Computed values

Task: estimate the r2SCAN result for tetragonal InPdSb [P42/mmc].
Answer: shear elastic modulus 23 GPa and Young modulus 64 GPa

Task: estimate the r2SCAN result for cubic Ru3Ta [Pm-3m].
Answer: shear elastic modulus 140 GPa and Young modulus 364 GPa

Task: estimate the r2SCAN result for monoclinic LaTlP2S6 [P21/c].
Answer: shear elastic modulus 12 GPa and Young modulus 31 GPa

Task: estimate the r2SCAN+rVV10 result for orthorhombic Ir2LaB2 [Fddd].
Answer: shear elastic modulus 61 GPa and Young modulus 166 GPa

Q: What does r2SCAN+rVV10 give for monoclinic Cu2ZnSiS4 (copper zinc silicon sulfide) [Pc]?
A: The shear elastic modulus is 38 GPa and the Young modulus is 101 GPa.

Q: What does r2SCAN+U give for monoclinic V2CaBaO7 [P21/c]?
A: The shear elastic modulus is 25 GPa and the Young modulus is 64 GPa.

Q: What does r2SCAN+rVV10 give for ZnInAsTe [Pmn21]?
A: The shear elastic modulus is 26 GPa and the Young modulus is 69 GPa.

Task: estimate the r2SCAN result for orthorhombic TlFe2Sc6 [Immm].
Answer: shear elastic modulus 38 GPa and Young modulus 95 GPa

Q: What does r2SCAN+rVV10 give for hexagonal La3BaSe4 [P63/mmc]?
A: The shear elastic modulus is 32 GPa and the Young modulus is 82 GPa.

Task: estimate the r2SCAN result for orthorhombic Tc3Si [Immm].
Answer: shear elastic modulus 128 GPa and Young modulus 336 GPa

Task: estimate the r2SCAN+rVV10 result for Cd4MnTe5 [I-4].
Answer: shear elastic modulus 13 GPa and Young modulus 36 GPa

Task: estimate the r2SCAN result for orthorhombic AlPdBa [Pbcm].
Answer: shear elastic modulus 17 GPa and Young modulus 45 GPa